Simulation summary

harmonic transition-state theory on RPBE//rev-vdW-DF2 run on SiH(CH₃)₃* → Si(CH₃)₃* + H* on Mo(110) precovered with 5.3 I/nm², in-plane cell area 1.12 nm² (remark: may be too fast, as any rise to the separated fragments isn't counted; the reactant is unbound in this method, so this means little) finished: log10 k_f(200 °C) in s⁻¹ = -7.3, log10 k_f(300 °C) in s⁻¹ = -4.2, log10 k_f(400 °C) in s⁻¹ = -2.1
harmonic transition-state theory on optB88-vdW//rev-vdW-DF2 run on dissociation of Co(CO)₃(NO)* into Co(CO)₃* and NO* on the Si-terminated CoSi₂(111) slab precovered by CH₃ at 5.4 per nm², in-plane cell area 1.12 nm² (remark: the same calculation in rev-vdW-DF2 missed its lab check on clean surfaces' barriers; the surface itself rearranges; may be too fast, as any rise to the separated fragments isn't counted) finished: log10 k_f(200 °C) in s⁻¹ = 8.5, log10 k_f(300 °C) in s⁻¹ = 9.3, log10 k_f(400 °C) in s⁻¹ = 9.8
harmonic transition-state theory on rev-vdW-DF2 run on the reaction AlH(CH3)2* → AlH(CH3)* + CH3* on Al/Ni-terminated NiAl(110) precovered with 3.0 Me-amd per nm², 1.64 nm² cell, Me-amd: N,N'-dimethylacetamidinate (remark: this method missed its lab check on clean surfaces' barriers; the barrier may be too high, as the path starts above the reactants' lowest state; the layer rearranges into a higher form than its reference, and a lower one may exist) finished: log10 k_f(200 °C) in s⁻¹ = 5.6, log10 k_f(300 °C) in s⁻¹ = 6.7, log10 k_f(400 °C) in s⁻¹ = 7.5, base-10 logarithm of the per-site reverse rate constant in s⁻¹ at 300 °C and unit coverages = 4.4, log10 γ (reaction probability per gas-phase collision with the surface, no blocking by the layer, 300 °C) = -4.3
harmonic transition-state theory on RPBE//rev-vdW-DF2 run on elementary step *Hf(NH₃)Br₂ → *Hf(HBr)(NH₂)Br on the Hf/N-terminated (100) surface of HfN (remark: only an estimate, as no saddle converged) finished: log10 k_f(200 °C) in s⁻¹ = -2.7, log10 k_f(300 °C) in s⁻¹ = 0.0, log10 k_f(400 °C) in s⁻¹ = 1.9, 300 °C reverse rate constant, log10(k/s⁻¹) = 12.0